We ran PBE on β-pearl ash (C2/c) and found that its electron effective mass m* is 0.60 m0.
When monoclinic In3N8Sc4Y (Pm) (under biaxial strain of +1.6% in the (001) plane) is calculated with revTPSS, the electron effective mass m* is 0.40 m0.
We ran r2SCAN on monoclinic ordered Si0.5Ge2.5N4 (Pm) (under biaxial strain of -0.75% in the (010) plane) and found that its electron effective mass m* is 0.30 m0.
We ran PBEsol on cubic CoSiV (F-43m) and found that its electron effective mass m* is 0.34 m0.
We ran LDA on a 2D slab of InSbSe3 and found that its electron effective mass m* is 0.14 m0.
When monoclinic Cd2HgMgTe4 (Cm) (-2.4% [001] uniaxial strain) is calculated with PBE+D3(BJ), the electron effective mass m* is 0.07 m0.
When monoclinic ZrCl4 (zirconium(IV) chloride) (P2/c) (-4.5% [010] uniaxial strain) is calculated with LDA (remark: doubtful), the electron effective mass m* is 3.11 m0.
When cubic AsF6KRb2 (Fm-3m) (strained +1.5% in shear between [001] and [110]) is calculated with r2SCAN (remark: doubtful), the electron effective mass m* is 1.29 m0.
We ran revPBE on Zn4TeSeS2 (Cm) and found that its electron effective mass m* is 0.13 m0.
We ran PBEsol on trigonal Mg3S5SeZn3 (P3m1) and found that its electron effective mass m* is 0.18 m0.
We ran PBEsol on MgHgZn2Te4 (Cm) and found that its electron effective mass m* is 0.04 m0.
We ran PBEsol on a 2D slab of Ge5S3Se3Sn (remark: doubtful: the k-points may have missed a band edge, or a crossing of bands) and found that its electron effective mass m* is 0.18 m0.